Computed values

crystal	symmetry	functional	remark	result
BiTeS	C2/m, No. 12	HSE06 with spin–orbit coupling	-	Seebeck coefficient at zero doping and 300 K with 1/τ(E) ∝ DOS(E) -50 μV/K; Seebeck coefficient at zero doping and 600 K with 1/τ(E) ∝ DOS(E) -46 μV/K; Seebeck coefficient at zero doping and 900 K with 1/τ(E) ∝ DOS(E) -61 μV/K
CaBi₃O₆	R-3, No. 148	r2SCAN with spin–orbit coupling	The undoped crystal's own electrons and holes change the coefficient by 10 μV/K or more up to 10²¹ per cm³ at 300 K, up to 10²¹ at 600 K and up to 10²¹ at 900 K, and the second set's often at heavier doping and lower temperature too. Those values hang on the overlap, and on giving electrons and holes the same relaxation time. r2SCAN can close a real gap. HSE06 gives these bands no gap	Seebeck coefficient at zero doping and 300 K with 1/τ(E) ∝ DOS(E) 11 μV/K; Seebeck coefficient at zero doping and 600 K with 1/τ(E) ∝ DOS(E) 19 μV/K; Seebeck coefficient at zero doping and 900 K with 1/τ(E) ∝ DOS(E) 23 μV/K
orthorhombic WP₂	-	r2SCAN with spin–orbit coupling	The undoped crystal's own electrons and holes change the coefficient by 10 μV/K or more up to 10²¹ per cm³ at 300 K, up to 10²¹ at 600 K and up to 10²¹ at 900 K, and the second set's often at heavier doping and lower temperature too. Those values hang on the overlap, and on giving electrons and holes the same relaxation time. r2SCAN can close a real gap. HSE06 gives these bands no gap	Seebeck coefficient at zero doping and 300 K with 1/τ(E) ∝ DOS(E) 5 μV/K; Seebeck coefficient at zero doping and 600 K with 1/τ(E) ∝ DOS(E) -8 μV/K; Seebeck coefficient at zero doping and 900 K with 1/τ(E) ∝ DOS(E) -23 μV/K
La2AuAs2O	C2/m	r2SCAN with spin–orbit coupling	The undoped crystal's own electrons and holes change the coefficient by 10 μV/K or more up to 10¹⁹ per cm³ at 300 K, up to 10²⁰ at 600 K and up to 10²⁰ at 900 K, and the second set's often at heavier doping and lower temperature too. Those values, of which some even have their sign reversed, hang on the gap, and on giving electrons and holes the same relaxation time. r2SCAN usually makes a gap too narrow. HSE06 gives these bands a gap of 0.27 eV	Seebeck coefficient at zero doping and 300 K with 1/τ(E) ∝ DOS(E) 23 μV/K; Seebeck coefficient at zero doping and 600 K with 1/τ(E) ∝ DOS(E) 83 μV/K; Seebeck coefficient at zero doping and 900 K with 1/τ(E) ∝ DOS(E) 98 μV/K
W3MoSe6S2	P3m1	r2SCAN with spin–orbit coupling	The undoped crystal's own electrons and holes change the coefficient by 10 μV/K or more up to 10¹⁸ per cm³ at 600 K and up to 10¹⁹ at 900 K, and the second set's often at heavier doping and lower temperature too. Those values, of which some even have their sign reversed, hang on the gap, and on giving electrons and holes the same relaxation time. r2SCAN usually makes a gap too narrow. HSE06 gives these bands a gap of 0.78 eV	Seebeck coefficient at zero doping and 300 K with 1/τ(E) ∝ DOS(E) -690 μV/K; Seebeck coefficient at zero doping and 600 K with 1/τ(E) ∝ DOS(E) -396 μV/K; Seebeck coefficient at zero doping and 900 K with 1/τ(E) ∝ DOS(E) -287 μV/K
half-Heusler YNiBi	-	r2SCAN with spin–orbit coupling	The undoped crystal's own electrons and holes change the coefficient by 10 μV/K or more up to 10¹⁸ per cm³ at 300 K, up to 10¹⁹ at 600 K and up to 10²⁰ at 900 K, and the second set's often at heavier doping and lower temperature too. Those values, of which some even have their sign reversed, hang on the gap, and on giving electrons and holes the same relaxation time. HSE06 gives these bands a gap of 0.17 eV	Seebeck coefficient at zero doping and 300 K with 1/τ(E) ∝ DOS(E) 358 μV/K; Seebeck coefficient at zero doping and 600 K with 1/τ(E) ∝ DOS(E) 190 μV/K; Seebeck coefficient at zero doping and 900 K with 1/τ(E) ∝ DOS(E) 128 μV/K
Ni₂W(CN)₈	I4/mcm, No. 140	r2SCAN with spin–orbit coupling	The undoped crystal's own electrons and holes change the coefficient by 10 μV/K or more up to 10¹⁸ per cm³ at 900 K, and the second set's often at heavier doping and lower temperature too. Those values hang on the gap, and on giving electrons and holes the same relaxation time. r2SCAN usually makes a gap too narrow	Seebeck coefficient at zero doping and 600 K with 1/τ(E) ∝ DOS(E) 602 μV/K; Seebeck coefficient at zero doping and 900 K with 1/τ(E) ∝ DOS(E) 427 μV/K
SrAg₂F₈	I422, No. 97	r2SCAN with spin–orbit coupling	-	Seebeck coefficient at zero doping and 900 K with 1/τ(E) ∝ DOS(E) 565 μV/K
BiMgO3	R3	r2SCAN with spin–orbit coupling	The undoped crystal's own electrons and holes change the coefficient by 10 μV/K or more up to 10¹⁸ per cm³ at 900 K, and the second set's often at heavier doping and lower temperature too. Those values hang on the gap, and on giving electrons and holes the same relaxation time. r2SCAN usually makes a gap too narrow. HSE06 gives these bands a gap of 1.97 eV	Seebeck coefficient at zero doping and 900 K with 1/τ(E) ∝ DOS(E) -584 μV/K
Y₂S₃	Pnma, No. 62	HSE06 with spin–orbit coupling	-	Seebeck coefficient at zero doping and 900 K with 1/τ(E) ∝ DOS(E) -725 μV/K
BaYAgTeSe₂	Cmcm, No. 63	r2SCAN with spin–orbit coupling	-	Seebeck coefficient at zero doping and 600 K with 1/τ(E) ∝ DOS(E) 261 μV/K; Seebeck coefficient at zero doping and 900 K with 1/τ(E) ∝ DOS(E) 83 μV/K
As2Se3	R-3m	HSE06 with spin–orbit coupling	-	Seebeck coefficient at zero doping and 600 K with 1/τ(E) ∝ DOS(E) -578 μV/K; Seebeck coefficient at zero doping and 900 K with 1/τ(E) ∝ DOS(E) -377 μV/K